[PBE+D3(BJ)] magnesium metasilicate (100) in C2/m, monoclinic, 10.4 Å film (remark: doubtful: it includes the strain energy of another functional's geometry): surface energy = 1.36 J m⁻²
[r²SCAN] ordered Hf0.5Ti0.5Si (010) in P2_1/m, monoclinic, 5.6 Å film (remark: doubtful: it includes the strain energy of another functional's geometry): surface energy = 1.91 J m⁻²
[r²SCAN] cobalt aluminide (10-10) in R-3m, rhombohedral, 6.2 Å film (remark: doubtful: it includes the strain energy of another functional's geometry): surface energy = 1.65 J m⁻²
[r²SCAN] hcp strontium (10-10), 10.8 Å film: surface energy = 0.38 J m⁻²
[WC] iron (111) in Fm-3m, cubic, 5.9 Å film (remark: doubtful): surface energy = 3.01 J m⁻² [experiment: Fe (Im-3m): mean surface energy = 2.1 J/m² (generally measured just below the melting point)]
[PBEsol] KSbS2 (001) in C2/c, monoclinic, 5.8 Å film: surface energy = 0.18 J m⁻²
[rVV10] fluorite-type cobalt disilicide (111) in Fm-3m, cubic, 12.4 Å film (remark: doubtful: it includes the strain energy of another functional's geometry): surface energy = 1.55 J m⁻²
[PBEsol] GaInSbAs (11-20) in P3m1, trigonal, 8.5 Å film (remark: doubtful: it includes the strain energy of another functional's geometry): surface energy = 0.32 J m⁻²
[PET-OMat-S+D3(BJ) (machine-learned potential)] hafnon (hafnium silicate), (110)-oriented surface, 11.7 Å film: surface energy = 1.57 J m⁻²
[PBE] silver (0001) in R-3m, rhombohedral, 4.7 Å film (remark: doubtful: it includes the strain energy of another functional's geometry): surface energy = 0.68 J m⁻² [experiment: Ag (Fm-3m): mean surface energy = 1.14 J/m²]
[PET-OMat-S (machine-learned potential)] TiNiGe2 in Pmn21, (100) surface, 7.8 Å film: surface energy = 1.09 J m⁻²
[WC] Sc2GaN3 (scandium gallium nitride) in Immm, orthorhombic, (010)-oriented surface, 8.9 Å film (remark: doubtful: it includes the strain energy of another functional's geometry): surface energy = 1.07 J m⁻²
[PET-MAD-S 1.6 (machine-learned potential)] chalcopyrite CaGeN2 (110), 3.8 Å film: surface energy = 1.41 J m⁻²
[MACE-MPA-0 (machine-learned potential)] ordered Ga0.2Al0.8As (010) in Cm, monoclinic, 6.0 Å film: surface energy = 0.64 J m⁻²
[r²SCAN] rock-salt TiN in Fm-3m, (001) surface, 12.6 Å film (remark: doubtful: it includes the strain energy of another functional's geometry): surface energy = 1.39 J m⁻²
[r²SCAN+rVV10] Al2Cu in P2/m, (001) surface, 13.1 Å film (remark: doubtful: it includes the strain energy of another functional's geometry): surface energy = 1.19 J m⁻²
[PBE+D4] B2 KCl in Pm-3m, (110) surface, 8.1 Å film: surface energy = 0.27 J m⁻² [experiment: KCl (Fm-3m): surface energy = 0.11 J/m² (298 K)]
[PET-OMAD-S (machine-learned potential)] Zn4Se2TeS in I-42m, (100) surface, 14.2 Å film: surface energy = 0.83 J m⁻²
[PBE] NiAs-type CrTe in P63/mmc, (11-20) surface, 6.1 Å film (remark: doubtful: it includes the strain energy of another functional's geometry): surface energy = 0.49 J m⁻²
[LDA] ordered HgSe0.5Te0.5 (11-20) in P3m1, trigonal, 4.4 Å film: surface energy = 0.20 J m⁻²
[EAM (force field)] ordered W0.25Mo0.75 (0001) in R-3m, rhombohedral, 3.6 Å film: surface energy = 2.86 J m⁻²
[PBEsol] Hg2P3Cl (001) in C2/c, monoclinic, 15.0 Å film: surface energy = 0.67 J m⁻²
[PBE] manganese tungstate (001) in P2/c, monoclinic, 7.5 Å film (remark: doubtful: it includes the strain energy of another functional's geometry): surface energy = 0.95 J m⁻²
[r²SCAN+rVV10] copper disulfide (001) in Pa-3, cubic, 5.7 Å film (remark: doubtful: it includes the strain energy of another functional's geometry): surface energy = 0.45 J m⁻²